Ru(cymene)(chd) adsorbed on Ru(10-15) precovered with 11.8 H per nm², 1.69 nm² cell, chd: 1,3-cyclohexadiene, cymene: p-cymene
functional: rev-vdW-DF2
remark: an adsorbate's ring lies on the surface, and has nearly left its metal; an adsorbed state may be short-lived; it may split as it lands
shortest bond from adsorbate Ru to surface Ru: 2.51 Å
shortest bond from adsorbate C to surface Ru: 2.13 Å
longest C-C bond length within the adsorbate: 1.55 Å
longest Ru-C bond length within the adsorbate: 2.37 Å
Ru-H bond length within the adsorbate: 1.97 Å